DFT results

LAK on r2SCAN geometries predicts that an O atom (bonded to 2 In and 1 Ga at 1.79 to 2.16 Å) in amorphous In-Ga-Zn oxide (In:Ga:Zn = 4:2:3) (defect-free, quenched sample 1) (remark: such values missed their lab check; a learned potential made the glass; the sign means little, as η is near 1) has a quadrupole coupling C_Q of ¹⁷O of -3.05 MHz.

r2SCAN with semicore states predicts that an O atom (bonded to 2 In and 1 Zn at 1.86 to 2.15 Å) in InGaZnO$_{4}$ (amorphous, low density, 5.53 g/cm³) (defect-free, quenched sample 5) (remark: such values missed their lab check; a learned potential made the glass) has a quadrupole coupling C_Q of ¹⁷O of 4.86 MHz.